We ran r2SCAN meta-GGA on HgCd2S2Se (space group Imm2) and found that its electron effective mass m* is 0.08 m_0.
When Y2Sb (space group P4/nmm) is calculated with r2SCAN meta-GGA, the phonon-limited in-plane resistivity ρ_ab at 300 K is 36.31 μΩ·cm, the ρ_c (phonon-limited, 300 K) is 221.5 μΩ·cm, the electron-phonon coupling strength λ is 0.327 and the electronic mean free path ℓ at 300 K is 4.366 nm.
We ran PET-OMat-S (machine-learned potential) on Al1 Au1 C2 V4 (space group P6̄m2, #187) and found that its lowest optical-branch frequency at the BZ center (negative for an imaginary mode) is 74.63 cm-1.
We ran DFT (PBEsol) on Ba2 Ir1 O6 Zn1 (space group Fm3̄m, #225) (-1% equibiaxial strain in (001)) (remark: not the ground state; doubtful: two programs disagree under PBEsol) and found that its density of states within about 0.2 eV of the Fermi energy is 0.387 states/eV per atom and its near-E_F spin polarization is 33.47 %.
When Ba2 Nb1 O6 Tl1 (space group I4/m, #87) is calculated with SevenNet-0 (machine-learned potential), the elastic tensor component C44 is 25.32 GPa, the ν_VRH is 0.367, the longitudinal wave velocity of the polycrystalline aggregate is 4.775 km/s, the shear sound speed (polycrystalline) is 2.187 km/s and the θ_D from elastic constants is 293.8 K.
We ran HSE06 hybrid DFT on Mo1 Nb1 W2 (space group F4̄3m, #216) and found that its ν_VRH is 0.302, its longitudinal wave velocity of the polycrystalline aggregate is 5.621 km/s, its shear sound speed (polycrystalline) is 2.995 km/s and its θ_D from elastic constants is 394.4 K.
We ran DFT (PBEsol) on Al1 C1 Y2 Zn1 (space group P4/mmm, #123) and found that its density of states within about 0.2 eV of the Fermi energy is 0.647 states/eV per atom, its modulus of rigidity (Hill average) is 64.88 GPa, its Young's modulus (Voigt–Reuss–Hill average) is 158.4 GPa, its elastic tensor component C11 is 198.8 GPa, its elastic tensor component C12 is 25.05 GPa and its elastic tensor component C13 is 50.68 GPa.
We ran DFT (PBEsol) on Al1 Ge1 Sc1 (space group Cmcm, #63) and found that its density of states within about 0.2 eV of the Fermi energy is 0.311 states/eV per atom, its polarization-averaged intraband plasma energy is 3.914 eV and its ρ × λ (directional average) is 19.78 10⁻¹⁶ Ω m².
We ran B1WC on S2 Se1 Zn3 (space group Pmn2₁, #31) and found that its theoretical band gap is 2.56 eV.
When Ca1 F6 Ti1 (space group Fm3̄m, #225) is calculated with DD-r²SCANH, the theoretical direct band gap is 11.12 eV.
When Se1 Te2 (space group P1, #1) (+1% (001) biaxial strain, out-of-plane dimension fixed) is calculated with r²SCAN+D3(BJ), the elastic strain energy is 1.380 meV atom⁻¹ and the average in-plane stress (tensile positive) is 0.685 GPa.
We ran PET-OMAD-S+D3(BJ) (machine-learned potential) on Br1 Cd1 Sb1 (space group P2₁/m, #11) (remark: doubtful: this method may have relaxed the cell to another structure than the given one; without LO-TO splitting) and found that its highest optical phonon frequency at Γ is 199 cm-1.
We ran mTASK on B2 Ba1 Mg1 O6 Sr1 (space group Cm, #8) (remark: doubtful) and found that its direction-averaged hole mass m_h (harmonic mean) is 1.438 m_0.
When Ru1 Si1 (space group Immm, #71) is calculated with MACE-MPA-0 (machine-learned potential), the lowest optical-branch frequency at the BZ center (negative for an imaginary mode) is 127.5 cm-1.
We ran vdW-DF-cx on double perovskite Ba₂LuTaO₆ and found that its cell volume per atom is 14.6 Å³/atom.
We ran HSE06 hybrid DFT on RbClF (space group I4/mmm) and found that its cell volume per atom is 25.7 Å³/atom.